At the PBEsol level, ZrSi2 in Cmcm shows a calculated bandgap energy of 0.00 eV. Experimentally, it has a band gap of 0 eV (metallic, no gap).
According to r²SCANh, shandite Sn2Ni3S2 has a ρ of 7.02 g/cm3. Measurements on Sn2Ni3S2 (R-3m) find a density of 6.97 g/cm³ (rhombohedral, calculated from X-ray cell).
At the r2SCAN level, RuNiLaB2 in I-4m2, #119 shows a ΔEf of -0.53 eV/atom.
According to r2SCAN, AlBiO3 in R3m, #160 has a ρ of 8.42 g/cm3, an energy above the lowest-energy combination of other phases of 55 meV atom⁻¹ and an E_coh of 5.13 eV/atom. Measurements on AlBiO3 (perovskite, R3c) find a density of 8.201 g/cm³ (from unit-cell volume).
At the r²SCAN, Reuss's bound at 300 K level, Sc3BiTe2 in Immm, #71 shows a bulk modulus (Reuss bound) at 300 K calculated with r²SCAN of 61.2 GPa.
According to r2SCAN, InAg4Li4 in I4/mmm, #139 has a shear modulus G of 20 GPa and a Young's modulus (Y) of 52 GPa.
At the the study of adsorption in BEEF-vdW (on RPBE's structures) level, the (101) Sn7Cu5 surface in I4mm, #107 shows a BEEF-vdW ensemble spread of the H* binding energy of 0.24 eV.
According to r2SCAN, Pd4InAs in Pmc21 has a shear modulus G of 23 GPa and a Young's modulus (Y) of 66 GPa.